crystal & system & functional & remark & Fermi contact term of the C-13 hyperfine interaction on the highest-spin-density atom, charge state +1 [MHz] \\
\hline
O vacancy defect near the polar-face SiO2/4H-SiC interface, model no. 3 & 0.6 Å into the amorphous SiO2 from interface 2, the C face, (000-1), of 4H-SiC against SiO2, at a site bonded to 1 C + 1 Si & HSE & one site in one model; this method missed its lab check & 93.1 \\